Computed values

HISS gives H_i in a-InGaZnO4 (mean over samples) (remark: a learned potential made the glass; not checked against measurements) an E_CBM − ε(+1/-1) for the lowest-energy site at each q (hydride only at q = -1) of -0.51 eV.